We ran HSEsol on Li2Zr3Pt2AuIn3 (I-4m2) and found that its calculated band gap is 1.1 eV.
When Zn2MnS3 (Imm2, orthorhombic) (temperature: 300) is calculated with Boltzmann equation in r2SCAN, the average phonon broadening relative to mode frequency at room temperature from the BTE with the r2SCAN functional is 1.78 % and the relative coherence contribution to the lattice thermal conductivity at room temperature (BTE, r2SCAN) is 0.62 %.